Computed values

According to rev-vdW-DF2, VSeTe in P-6m2 (-1.2% biaxial strain in the (0001) plane) has a relative change in the (0001) interplanar spacing of 1.367 %.

According to DFT (PBEsol), cubic lithium bismuthide (-2.25% [111] uniaxial strain) has a volume of 17.9 Å³ per atom.

According to mBJ, GeSi2N4 in Cc (+1.6% uniaxial strain along [100]) has a calculated minimum direct band gap of 4.500 eV.

According to DFT (LDA), ScGa2AlS6 in R3 has a ρ of 3.719 g/cm3, a mean nearest-neighbor separation of 2.367 angstrom, a cell parameter a of 6.131 angstrom, a lattice constant c of 16.61 angstrom and a mean S-site bond distance (CN = 4) of 2.459 angstrom.

According to MACE-MPA-0 (machine-learned potential), YSc2In2N5 in Immm (-1% biaxial strain in the (100) plane) has an E_strain of 2.795 meV/atom and an avg. in-plane stress (+ = tension) of -3.493 GPa.

At the DFT (PBEsol) level, monoclinic Sn3Si2 in Cm, No. 8 (-2% biaxial strain parallel to (001)) shows an E_strain of 7.948 meV/atom and an avg. in-plane stress (+ = tension) of -2.252 GPa.

According to PBE+U, orthorhombic In3MnFe2O9 in Cmcm, No. 63 has a cell parameter a of 10.21 angstrom, a unit-cell parameter b of 5.893 angstrom and a lattice constant c of 12.20 angstrom.

According to MACE-MPA-0 (machine-learned potential), tetragonal HfZrMoN3 in I4mm, No. 107 (remark: without LO-TO splitting) has an ω_max(Γ) of 484 cm-1.

At the DFT (PBEsol) level, rhombohedral lanthanum orthoferrite in R-3c, No. 167 (under 2 GPa) shows a conduction-band effective mass of 1.25 m_0.

At the PET-OMat-S (machine-learned potential) level, L10 FePt in P4/mmm shows a minimum optical phonon frequency ω_min at the Γ point (imaginary modes negative) of 186.1 cm-1.

According to DFT (PBE), rhombohedral Sc3InN4 in R-3m, No. 166 has a conduction-band effective mass of 0.44 m_0.

According to DFT (PBEsol), B1 silver monofluoride (+1.2% [001] uniaxial strain) (remark: doubtful) has an electronic density of states near the Fermi level (within about 0.2 eV) of 0.233 states/eV per atom.

According to hybrid DFT (HSE06), rhombohedral Ga5AlAs6 in R3, No. 146 has a calculated Eg of 1.14 eV.

At the HSE06@PBE level, monoclinic Mg4ZrSnO8 in P2/m, No. 10 shows a calculated minimum direct band gap of 5.333 eV.

According to DFT (PBE), AgCuAl2 in P2/m (+1.2% biaxial strain in the (001) plane) (remark: without LO-TO splitting) has an ω_max(Γ) of 328 cm-1.

At the DFT (PBE) level, tetragonal LaGdCuO4 in I4mm, No. 107 ((001) in-plane biaxial strain of +1.5%, no out-of-plane cell relaxation) shows a mean nearest-neighbor separation of 2.197 angstrom, a d_min(Cu–first shell) of 2.012 angstrom and a maximum distance from Cu to its first-shell neighbors of 2.012 angstrom.